First-principles data

With DFT (PBEsol), we obtain for tetragonal PbTiO3 (P4mm) (remark: doubtful: it relaxed to a cell whose proportions differ from the given one's by over 8%) a ΔEf of -2.4 eV per atom. Experiment gives it a formation enthalpy of -1198.7 kJ/mol (macedonite, 298.15 K).